Simulation summary

At the binary-encounter-Bethe (BEB) theory on Hartree-Fock orbitals with an ωB97M-V threshold level, gaseous SiH(NiPr2) (name: (diisopropylamido)hydridosilicon) (remark: not checked against measurements) shows a total ionisation cross section σ_ion for 10 eV electrons of 0.596 Å², a total ionisation cross section σ_ion for 12 eV electrons of 1.43 Å², a total ionisation cross section σ_ion for 15 eV electrons of 3.25 Å², a total ionisation cross section σ_ion for 20 eV electrons of 7.93 Å², a total ionisation cross section σ_ion for 30 eV electrons of 14.8 Å² and a total ionisation cross section σ_ion for 50 eV electrons of 20.4 Å².
According to rev-vdW-DF2, CH3CCH adsorbed on Mo/N-terminated β-Mo2N(001) (remark: this method missed its lab check on binding energies) has a harmonic free energy of adsorption at 10 Pa and 200 °C of -1.50 eV, a harmonic free energy of adsorption at 10 Pa and 300 °C of -1.22 eV and a harmonic free energy of adsorption at 10 Pa and 400 °C of -0.94 eV.